Within r2SCAN+rVV10 with HSE06 band edges, the hexagonal BeO(10-10)/monoclinic La2Si2O7(001) interface is found to have a ΔE_v (BeO relative to La2Si2O7) of 0.136 eV and a ΔE_c (BeO relative to La2Si2O7) of 2.78 eV.
R-3m PtCoO2(01-12) on F-43m BAs(110) was studied in r2SCAN+rVV10, where its shortest interatomic distance across the interface equals 1.47 angstrom and its interface dipole potential step ΔV equals 0.379 eV.